Compound; Case; Theory; Remark; Log10 of the uptake rate on Ru(0001) over that on SiO2 (150 °C); Log10 of the uptake rate on Ru(0001) over that on SiO2 (250 °C)
Ru(0001) (clean) vs. a-SiO2 (4.1 OH nm⁻²); "initial uptake of pentakis(dimethylamido)tantalum after the inhibitor acetic acid (100 Pa; a full layer wherever it stays), precursor pressure at the surface 10 Pa"; transition-state theory on r²SCAN+rVV10 (no better than guessing on published processes); "this method missed its lab check on sticking probabilities; first steps on ideal surfaces, not a film's selectivity; one patch of a glass that a learned potential made; the slab has a lower form; this approach missed its lab check on selectivity; uptake on Ru(0001) is rough"; -39.0; -31.8